{"compound": "monoclinic Ge4SSe3", "space_group": "Pm", "system": "+2% uniaxial strain along [010]", "method": "r2SCAN+rVV10", "me* [m_e]": 0.26}
{"compound": "Rb3AlF6", "space_group": "I4/m", "method": "DFT-r2SCAN", "V/N [A^3/atom]": 17.3}
{"compound": "triclinic AuFeIBr3", "space_group": "P1", "method": "r2SCAN+D3(BJ)", "total magnetic moment per atom [Bohr magnetons per atom]": 0.00}
{"compound": "Co2NiSi2", "space_group": "R3m", "method": "DFT-PBEsol", "a-axis lattice constant [angstrom]": 3.782, "unit-cell parameter c [angstrom]": 12.78, "crystallographic density Dx [g/cc]": 7.327, "average nearest-neighbor distance ⟨dNN⟩ [angstrom]": 2.291}
{"compound": "trigonal Cs2Li4UO6", "space_group": "P-3m1", "method": "MACE-MPA-0 (machine-learned potential)", "V/N [A^3/atom]": 15.4}
{"compound": "Pb4STe3", "space_group": "P4/mmm", "system": "+2% uniaxial strain along [001]", "method": "GLLB-SC", "computed band gap Eg [eV]": 0.71}
{"compound": "cubic Hf4Zr4Mo3WIr4", "space_group": "P-43m", "system": "-1.5% biaxial strain in the (001) plane", "method": "AM05", "average DOS within approximately ±0.4 eV of the Fermi level [states/eV per atom]": 0.776}
{"compound": "Sr3Cr2S8", "space_group": "R-3m", "method": "DFT-PBEsol", "average DOS within approximately ±0.4 eV of the Fermi level [states/eV per atom]": 0.337, "spin polarization near the Fermi level [%]": 84.76, "highest spin magnetic moment among all atomic sites [μB]": 1.019}
{"compound": "monoclinic potassium tetratitanate (K2Ti4O9)", "space_group": "C2/m", "system": "at 16 GPa", "method": "DFT-HSE06", "remark": "doubtful", "me* [m_e]": 2.25}
{"compound": "monoclinic sodium nickel oxide (NaNiO2)", "space_group": "P2/c", "method": "DFT-PBEsol", "total magnetic moment per atom [Bohr magnetons per atom]": 0.00}
{"compound": "IrSeBr", "space_group": "Pmmn", "system": "on the lattice of IrSBr", "method": "r2SCAN-L", "remark": "doubtful: the gap is so narrow that the bands may be crossed or inverted", "computed lowest direct bandgap [eV]": 0.031}
{"compound": "trigonal CaCePd2As2", "space_group": "P-3m1", "method": "PET-OMat-S (machine-learned potential)", "E_form [eV atom⁻¹]": -1.08}